At the HSE06 ΔSCF on r²SCAN geometries level, the O atom (of those within 4 Å) whose 1s level changes most at interstitial H (charge -1) in amorphous Ga-Zn mixed oxide with a molar Ga-to-Zn ratio of 2:1 (remark: not checked against measurements; a learned potential made the glass; some sites include a lasting rearrangement of the glass; most sites probably have a lower form) shows a scatter (1σ) of the core-level O 1s binding-energy shift (over 32 sites) of 0.45 eV.
At the r²SCAN ΔSCF level, a hydroxyl's O at an O vacancy holding two H (charge +2) in amorphous In-Ga-Zn-O (In:Ga:Zn = 1:2:1) (remark: a learned potential made the glass; some sites include a lasting rearrangement of the glass) shows a scatter (1σ) of the core-level O 1s binding-energy shift (over 8 sites) of 0.42 eV.
According to r²SCAN ΔSCF, the O atom (of those within 4 Å) whose 1s level changes most at an O vacancy holding one H (charge +1) in amorphous In-Ga mixed oxide with a molar In-to-Ga ratio of 2:1 (remark: not checked against measurements; a learned potential made the glass; some sites aren't minima in HSE06; some sites include a lasting rearrangement of the glass) has a scatter (1σ) of the core-level O 1s binding-energy shift (over 24 sites) of 0.38 eV.
At the LAK ΔSCF on r²SCAN geometries level, the O atom (of those within 4 Å) whose 1s level changes most at an O vacancy (charge +2) in amorphous In-Ga-Zn-O (In:Ga:Zn = 1:3:6) (remark: not checked against measurements; a learned potential made the glass; some sites aren't minima in HSE06; most sites include a lasting rearrangement of the glass) shows a scatter (1σ) of the core-level O 1s binding-energy shift (over 37 sites) of 0.54 eV.